Compound; System; Method; Remark; Result
a-HfO2 with OH coverage of 6.7 nm⁻²; O atom (bonded to H and C, and to Hf of the surface) of intact adsorbed EtOH, coverage 0.84 × 10¹⁴ cm⁻²; HSE06 ΔSCF on r2SCAN+rVV10 geometries; "its lab check passed, but had no case like this; one small patch, and a learned potential made the glass"; "oxygen 1s ionisation energy referred to the adsorbate-free surface's vacuum level after calibration against a single measured line 538.07 eV; O 1s CLS relative to the substrate component 3.72 eV"
bare (0001) surface of α-Al2O3; -; PBEsol ΔSCF on r2SCAN+rVV10 geometries; -; O 1s core ionization energy at an interior site around 3 Å deep (from the vacuum level, calibrated to one experimental peak) 535.46 eV
α-cristobalite SiO2(101) with 4.9 Q³ silanols/nm²; "surface O atom (bonded to Si, and to Hf of the adsorbate; 0.3 Å below the adsorbate-free surface's top heavy atom) beside the adsorbed product of the step Hf-O-H* + Ti(OMe)4 → Hf-O-Ti(OMe)3* + MeOH (earlier: HfCl4 binds at O-H and loses Cl as HCl, then H2O replaces the grafted group's Cl with OH, releasing HCl (three times)), coverage 0.61 × 10¹⁴ cm⁻²"; HSE06 ΔSCF on r2SCAN+rVV10 geometries; "its lab check passed, but had no case like this; the product may have lower forms"; "oxygen 1s ionisation energy referred to the adsorbate-free surface's vacuum level after calibration against a single measured line 536.72 eV; O 1s CLS relative to the substrate component -1.23 eV"
metal-insulator-metal stack (amorphous SiO2, Mo(110) electrodes, O excess of 1.8 atoms/nm²); "O atom (bonded to 1 Si at 1.64 Å and 2 Mo at 2.15 to 2.16 Å; 1.6 Å into the amorphous SiO2 from the electrode's outer plane) in a stack"; r2SCAN ΔSCF; "atoms' shifts narrowly missed their lab check; one small model of the interface; the stack has a lower, rebuilt form; the oxide's binding energies are probably too high"; XPS binding energy of O 1s with respect to the Fermi level, calibrated to a single experimental line 531.13 eV